DFT results

Formula & Space group & Case & Theory & Remark & Result \\
\hline
corundum (Al2O3) & - & Ir_Al defect, charge -1, spin 1/2, about C1 symmetry, nucleus: O with 4 Al at 1.80 to 2.02 Å, 4.3 Å from the atom with the most spin & r2SCAN on HSE06 geometries & - & net spin within the atom's Voronoi cell 0.005 electrons \\
monoclinic HfO2 & P21/c & Pd on Hf's site, charge +2, spin 1, about C1 symmetry, nucleus: Hf with 7 O at 2.02 to 2.29 Å, 2.29 Å from the atom with the most spin & DD-PBE0 on HSE06 geometries & - & net spin within the atom's Voronoi cell -0.019 electrons \\
hexagonal La2O3 & P-3m1 & Bi on La's site, charge +1, spin 1/2, about C3v symmetry, nucleus: La with 7 O at 2.38 to 2.75 Å, 5.32 Å from the atom with the most spin, mean of 3 alike & DFT-HSE06 & this charge is never the stable one & net spin within the atom's Voronoi cell 0.002 electrons; local p-channel spin population (PAW-sphere projection) 0.001 electrons \\
4H-SiC & P6_3mc, hexagonal & complex formed by a Si-on-C antisite defect and Si-site vanadium, 4H polytype, charge -1, spin 1, on the quasi-cubic site of C and the quasi-cubic site of Si, about C3v symmetry, nucleus: Si with 4 C at 1.84 to 1.89 Å, 3.18 Å from the atom with the most spin, mean of 6 alike & DD-PBE0 on HSE06 geometries & - & net spin within the atom's Voronoi cell 0.007 electrons \\
HfZrO4 & Pc & La on Zr's site next to Y on Zr's site, polar orthorhombic phase, Hf and Zr in alternate (001) planes, charge -1, spin 1/2, about C1 symmetry, nucleus: Y with 8 O at 2.14 to 2.92 Å, part of the defect, 2.23 Å from the atom with the most spin & r2SCAN on HSE06 geometries & this charge is never the stable one & net spin within the atom's Voronoi cell -0.006 electrons \\
w-AlN & - & W_Al defect, charge -1, spin 2, about Cs symmetry, nucleus: W with 4 N at 2.03 to 2.17 Å, part of the defect and with the most spin & PBEsol on HSE06 geometries & sensitive to the k-mesh & net spin within the atom's Voronoi cell 2.292 electrons \\
C & Fd-3m & Be on C's site next to a vacancy of C, charge +1, spin 1/2, about Cs symmetry, nucleus: C with 3 C at 1.51 to 1.53 Å and 1 Be at 1.95 Å, 2.67 Å from the atom with the most spin, mean of 2 alike & r2SCAN on HSE06 geometries & may not be the lowest state of this charge & net spin within the atom's Voronoi cell 0.043 electrons \\
Si-I & - & Se_Si-O_i pair, charge +1, spin 1/2, about Cs symmetry, nucleus: Si with 4 Si at 2.35 to 2.36 Å, 5.83 Å from the atom with the most spin, mean of 2 alike & PBEsol on HSE06 geometries & probably depends on the cell's size & net spin within the atom's Voronoi cell 0.008 electrons \\
cassiterite (SnO2) & - & Ca_Sn defect, charge +1, spin 3/2, about Cs symmetry, nucleus: Sn with 6 O at 1.99 to 2.15 Å, 2.15 Å from the atom with the most spin & PBEsol on HSE06 geometries & the ground state is unsure; not a gapped ground state in this method & net spin within the atom's Voronoi cell -0.007 electrons \\
m-ZrO2 & - & Cl_O-H_i pair, charge -1, spin 1/2, on the O site with 3 Zr at a mean 2.09 Å, about C1 symmetry, nucleus: Zr with 7 O at 2.05 to 2.28 Å, 3.17 Å from the atom with the most spin & r2SCAN on HSE06 geometries & - & net spin within the atom's Voronoi cell 0.123 electrons \\
beta-Si3N4 & - & B_Si-Mg_Si pair, charge 0, spin 1/2, about C1 symmetry, nucleus: Si with 4 N at 1.70 to 1.85 Å, 1.85 Å from the atom with the most spin & DD-PBE0 on HSE06 geometries & - & net spin within the atom's Voronoi cell -0.003 electrons \\
zinc-blende GaP & F-43m, cubic & S_P-V_Ga pair, charge 0, spin 1, about C3v symmetry, nucleus: Ga with 4 P at 2.36 to 2.38 Å, 2.36 Å from the atom with the most spin, mean of 6 alike & DD-PBE0 on HSE06 geometries & - & net spin within the atom's Voronoi cell 0.019 electrons \\
zinc-blende GaAs & F-43m & interstitial Pt, charge +1, spin 1/2, about C1 symmetry, nucleus: Ga with 3 As at 2.40 to 2.57 Å and 1 Pt at 2.43 Å, 3.0 Å from the atom with the most spin & PBEsol on HSE06 geometries & - & net spin within the atom's Voronoi cell 0.019 electrons \\
diamond-cubic Ge & - & Cu_Ge defect, at the measured lattice, charge 0, spin 1/2, about Cs symmetry, nucleus: Ge with 4 Ge at 2.45 to 2.48 Å, 3.95 Å from the atom with the most spin, mean of 2 alike & PBEsol on HSE06 geometries & probably depends on the cell's size; sensitive to the k-mesh & net spin within the atom's Voronoi cell 0.013 electrons \\
α-quartz SiO2 & P3221 & Al on Si's site next to Sn on Si's site, charge 0, spin 1/2, about C1 symmetry, nucleus: Sn with 4 O at 1.89 to 1.98 Å, part of the defect, 1.98 Å from the atom with the most spin & PBEsol on HSE06 geometries & HSE06, which gave the structure, may spread the hole too far & net spin within the atom's Voronoi cell -0.005 electrons \\
tetragonal SrTiO3 & I4/mcm & Co on Ti's site, charge -2, spin 3/2, about Ci symmetry, nucleus: Ti with 6 O at 1.81 to 2.05 Å, 3.86 Å from the atom with the most spin, mean of 4 alike & DFT-HSE06 & some of the distortion may be the host's own & net spin within the atom's Voronoi cell 0.009 electrons; local s-channel spin population (PAW-sphere projection) 0.001 electrons; local p-channel spin population (PAW-sphere projection) 0.001 electrons; d-orbital spin population in the atom's PAW sphere 0.010 electrons \\
B4 ZnO & - & Ir_Zn defect, charge +1, spin 1, about Cs symmetry, nucleus: Ir with 5 O at 2.01 to 2.14 Å, part of the defect and with the most spin & r2SCAN on HSE06 geometries & - & net spin within the atom's Voronoi cell 1.355 electrons \\
sinoite (Si2N2O) & - & Al_Si-B_Si pair, charge -1, spin 1/2, about C1 symmetry, nucleus: Al with 1 O at 1.71 Å and 3 N at 1.80 to 1.90 Å, part of the defect, 1.9 Å from the atom with the most spin & PBEsol on HSE06 geometries & - & net spin within the atom's Voronoi cell 0.000 electrons \\
hafnon (HfSiO4) & - & Bi_Hf defect, charge 0, spin 1/2, about D2d symmetry, nucleus: O with 1 Si at 1.62 Å and 2 Hf at 2.09 to 2.29 Å, 4.57 Å from the atom with the most spin, mean of 4 alike & r2SCAN on HSE06 geometries & - & net spin within the atom's Voronoi cell 0.018 electrons \\
zircon (ZrSiO4) & - & La_Zr-Y_Zr pair, charge 0, spin 1, about C1 symmetry, nucleus: La with 8 O at 2.30 to 2.48 Å, part of the defect, 4.85 Å from the atom with the most spin & DD-PBE0 on HSE06 geometries & the defect's images may have set the spin's place & net spin within the atom's Voronoi cell 0.015 electrons \\
anatase TiO2 & I41/amd & Mn on Ti's site, charge 0, spin 3/2, about D2d symmetry, nucleus: Mn with 6 O at 1.89 to 1.90 Å, part of the defect and with the most spin & DD-PBE0 on HSE06 geometries & - & net spin within the atom's Voronoi cell 2.835 electrons \\
wurtzite GaN & - & Ca_Ga-Sn_Ga pair, charge +1, spin 1/2, about C1 symmetry, nucleus: Sn with 4 N at 2.00 to 2.05 Å, part of the defect, 4.9 Å from the atom with the most spin & r2SCAN on HSE06 geometries & - & net spin within the atom's Voronoi cell 0.000 electrons \\